Simulation summary

DFT (r2SCAN) gives hexagonal Zr<sub>3</sub>Hf<sub>3</sub>GeSb<sub>2</sub> (space group P-62m) an avg. Bader vol. (Hf) of 18.0 Å3, an avg. Bader vol. (Zr) of 17.8 Å3, an avg. Bader vol. (Ge) of 23.7 Å3 and an avg. Bader vol. (Sb) of 30.6 Å3.
r²SCAN+rVV10 predicts that monoclinic IrBrCl<sub>2</sub> (space group C2/m) has a magnitude of C<sub>Q</sub>(Cl) of 42.7 MHz and a highest nuclear quadrupole resonance frequency of chlorine of 22.0 MHz.